Computed values

Compound; System; Functional; Remark; Length of the new C-Ga bond in the product [Å]
GaN(0001) at θ(F) = 0.75 ML with respect to top-layer Ga; ligand transfer F* + Si(CH3)4 → CH3* + SiF(CH3)3, which hands CH3 to a top Ga atom (originally bonded to 3 N and 3 F), periodic surface cell, 1.40 nm² in area; r²SCAN+rVV10; "other bonds change too; the polar slab has an unscreened field"; 1.95